Simulation summary

At the WC level, VGaMg2O6 [R3, #146] shows an electron effective mass of 1.16 m₀.
According to r²SCAN+D3(BJ), titanium nitride bromide (TiNBr) [R-3m, #166] (biaxially strained by +1.5% in the (0001) plane) has an electron effective mass of 1.31 m₀.
According to GGA-PBEsol, Mg7CdS6Se2 [P3m1, #156] (biaxially strained by +2% in the (0001) plane) has an electron effective mass of 0.24 m₀.
According to LDA, C11H8BrN3O [P-1, #2] (pressurized to 2 GPa) (remark: doubtful) has an electron effective mass of 2.48 m₀.
At the GGA-PBEsol level, orthorhombic Bi2Se3 [Pnma] (+0.75% biaxial strain in the (001) plane) shows an electron effective mass of 0.18 m₀. Measurements on unstrained Bi2Se3 (trigonal, R-3m) find an electron mass of 0.15 m_e (density-of-states).
At the LDA level, SbGaF6 [R-3, #148] (remark: doubtful) shows an electron effective mass of 0.85 m₀.
At the r²SCAN+D3(BJ) level, C5H4N2O3S2 [P-1, #2] (biaxially strained by -1.2% in the (001) plane) shows an electron effective mass of 2.25 m₀.
At the rMS-RPBEl level, Sn3S5Se [R3] shows an electron effective mass of 0.43 m₀.
At the GGA-PBEsol level, BYNO (Ba2YNbO6) [Fm-3m, #225] (uniaxial [111] strain of +0.5%) (remark: doubtful) shows an electron effective mass of 0.65 m₀.
At the LDA level, Li5HF4 [R-3m, #166] (biaxially strained by +4.5% in the (0001) plane) shows an electron effective mass of 0.76 m₀.
According to r²SCAN, Zn5PbTe6 [P3m1, #156] has an electron effective mass of 0.68 m₀.
At the r²SCAN level, B4SbAsP2 [Pm, #6] (sheared by +4.5% between the [010] and [001] axes) shows an electron effective mass of 0.31 m₀.
At the LDA level, Ag2CdMgCs2S4 [C222, #21] shows an electron effective mass of 0.36 m₀.
According to SOGGA, Hg2Cs2Br2I3Cl [Pm, #6] (uniaxial [001] strain of -1.6%) (remark: doubtful: the result may have an error that comes from the set-up or the analysis) has an electron effective mass of 0.47 m₀.
According to HSE06, scandium niobate (ScNbO4) [Cmmm, #65] has an electron effective mass of 0.85 m₀.
At the HSE06 level, Pb5SrTe6 [C2/m, #12] (ε_biax = +3% in the (001) plane, all other strains zero) shows an electron effective mass of 0.20 m₀.
At the TASK level, bismuth trifluoride (BiF3) [P6_3/mmc, #194] shows an electron effective mass of 2.01 m₀.
At the r²SCAN+rVV10 level, FeC4O4 [Ibam, #72] (uniaxial [100] strain of -2%) (remark: doubtful) shows an electron effective mass of 7.35 m₀.
According to HSE06+D3, C6H8B2O4 [P-1, #2] (biaxially strained by -1.2% in the (010) plane) has an electron effective mass of 1.79 m₀.
According to r²SCAN, RhBa3C3N3 [P6_3/m, #176] has an electron effective mass of 0.72 m₀.
At the MVS level, Sb4S3Se2Te [P3m1, #156] shows an electron effective mass of 0.25 m₀.
According to GGA-PBEsol, Zr2HfSiC4 [P3m1, #156] has an electron effective mass of 0.51 m₀.
According to GLLB-SC, lithium tantalate (LiTaO3) [Cmmm, #65] has an electron effective mass of 0.65 m₀.
According to vdW-DF-cx, C2H4N2S2 [P2_1/c, #14] (remark: doubtful) has an electron effective mass of 1.91 m₀.